Calculated properties

When a Ga4PdIr2Ba(11-20) slab (space group R-3m, #166) (t_film = 6.4 Å) is calculated with BEEF-vdW, the electron work function is 4.0 eV.

When a film, in (110) orientation, of GaRuMg (with a thickness of about 14 Å) is calculated with GGA-PBEsol, the electron work function is 4.3 eV.

When a Sn2Al2La3(100) slab (space group Immm, #71) (t_film = 8.8 Å) is calculated with HSEsol, the electron work function is 3.6 eV.

When a Ba4AsBr5(100) slab (space group Immm, #71) (t_film = 7.3 Å) is calculated with r²SCAN+rVV10, the electron work function is 2.9 eV.

We ran BEEF-vdW on the (100) surface of SrRu2SiP (space group I4mm) (4.1 Å film) and found that its electron work function is 4.2 eV.

We ran GGA-PBEsol on the (100) surface of ZrV2B2 (space group I4/mmm) (8.5 Å film) and found that its electron work function is 4.2 eV.

When the (010) surface of Ba2ZnAl2 (space group Immm) (6.8 Å film) is calculated with HISS+SOC, the electron work function is 2.6 eV.

When a film, in (10-11) orientation, of Al7Ta6 (with a thickness of about 13 Å) is calculated with r²SCAN, the electron work function is 4.0 eV.

When a Bi2AuSb(10-10) slab (space group R-3m, #166) (t_film = 11.2 Å) is calculated with GGA-PBEsol, the electron work function is 4.4 eV.

When the (010) surface of PdCu4 (space group C2/m) (5.5 Å film) is calculated with GGA-PBEsol, the electron work function is 4.8 eV.

When a GaCu2NiSc4(11-20) slab (space group R-3m, #166) (t_film = 9.1 Å) is calculated with GGA-PBEsol, the electron work function is 3.6 eV.

We ran HSE on an Al3IrMg2(10-10) slab (space group P63/mmc, #194) (t_film = 9.1 Å) and found that its electron work function is 3.8 eV.

When an Al3Rh(0001) slab (space group P63/mmc, #194) (t_film = 3.9 Å) is calculated with r²SCAN+rVV10, the electron work function is 3.5 eV.

We ran r²SCAN on an ordered CdS0.5Se0.5(100) slab (space group Pmmn, #59) (t_film = 5.8 Å) and found that its electron work function is 5.0 eV.

We ran HSE on the (010) surface of Ti2TaAl3 (space group Cmmm) (11.9 Å film) and found that its electron work function is 4.0 eV.

When a Rh2KP2(101) slab (space group I4/mmm, #139) (t_film = 11.1 Å) is calculated with r²SCAN+SOC, the electron work function is 4.4 eV.